First-principles data

Task: estimate the RPBE ΔSCF on r2SCAN+rVV10 geometries result for a surface W atom (bonded to H and 10 W, and to Si of the adsorbate; 0.1 Å above the adsorbate-free surface's top heavy atom; one of 6 alike) beside intact adsorbed trisilylamine on bare W(110) (coverage 0.88 per nm²) (remark: its lab check passed, but had no case like this; partly dissociated, with a bond stretched by over 18%; at best metastable, as a reacted form is lower).
Answer: W 4f7/2 core-level binding energy (CLBE, Fermi-level reference, aligned to one measured peak) 31.12 eV and W 4f7/2 chemical shift referenced to the substrate's own W 4f7/2 line -0.27 eV